First-principles data

rev-vdW-DF2 predicts that Cu(hfac)(cod) adsorbed on Cu(111) (cod: 1,5-cyclooctadiene, hfac: hexafluoroacetylacetonate) (remark: some starts fell apart, so it may be short-lived) has a change in zero-point vibrational energy (ZPVE) upon adsorption of -0.02 eV, a q_ads (Bader) of -0.15 e, a work-function difference between the surface with and without the adsorbate, one adsorbate per 1.41 nm² of -0.49 eV and a highest harmonic vibrational frequency of the adsorbate of 3129 cm⁻¹.
rev-vdW-DF2 predicts that atomic I adsorbed on Ni-terminated δ-Ni2Si(100) (axes b < a < c) has a change in zero-point vibrational energy (ZPVE) upon adsorption of 0.02 eV, a q_ads (Bader) of -0.22 e, a work-function difference between the surface with and without the adsorbate, one adsorbate per 1.05 nm² of 0.09 eV and a highest harmonic vibrational frequency of the adsorbate of 113 cm⁻¹.
rev-vdW-DF2 predicts that AlHI₂* on Al-terminated Al₃Ta(110) has a change in zero-point vibrational energy (ZPVE) upon adsorption of 0.03 eV, a q_ads (Bader) of -0.94 e, a work-function difference between the surface with and without the adsorbate, one adsorbate per 1.4 nm² of 0.28 eV and a highest harmonic vibrational frequency of the adsorbate of 1261 cm⁻¹.
rev-vdW-DF2 predicts that SiHF3 adsorbed on Ru(0001) has a change in zero-point vibrational energy (ZPVE) upon adsorption of 0.01 eV, a q_ads (Bader) of -0.07 e, a work-function difference between the surface with and without the adsorbate, one adsorbate per 1.02 nm² of 0.02 eV and a highest harmonic vibrational frequency of the adsorbate of 2272 cm⁻¹.
rev-vdW-DF2 gives Al(CH₃)Cl₂ on the (111) surface of nickel (remark: a bond is so stretched that an adsorbate may be little more than its pieces; some starts fell apart, so it may be short-lived) a change in zero-point vibrational energy (ZPVE) upon adsorption of 0 eV, a q_ads (Bader) of 0.18 e, a work-function difference between the surface with and without the adsorbate, one adsorbate per 0.85 nm² of -0.28 eV and a highest harmonic vibrational frequency of the adsorbate of 3025 cm⁻¹.
rev-vdW-DF2 gives SiF3CH3 adsorbed on Mo/Si-terminated tetragonal MoSi2(110) a change in zero-point vibrational energy (ZPVE) upon adsorption of 0.01 eV, a q_ads (Bader) of -0.06 e, a work-function difference between the surface with and without the adsorbate, one adsorbate per 1.25 nm² of -0.28 eV and a highest harmonic vibrational frequency of the adsorbate of 3034 cm⁻¹.
rev-vdW-DF2 predicts that CH2CHCHO adsorbed on Rh(111) has a change in zero-point vibrational energy (ZPVE) upon adsorption of 0.04 eV, a q_ads (Bader) of -0.45 e, a work-function difference between the surface with and without the adsorbate, one adsorbate per 1.01 nm² of -0.53 eV and a highest harmonic vibrational frequency of the adsorbate of 3048 cm⁻¹.
rev-vdW-DF2 predicts that SiCl₃N(CH₃)₂ on Co/Si-terminated CoSi(100) (remark: an adsorbed state has a lower form, perhaps behind a barrier) has a change in zero-point vibrational energy (ZPVE) upon adsorption of 0.01 eV, a q_ads (Bader) of 0.00 e, a work-function difference between the surface with and without the adsorbate, one adsorbate per 1.17 nm² of -0.59 eV and a highest harmonic vibrational frequency of the adsorbate of 3039 cm⁻¹.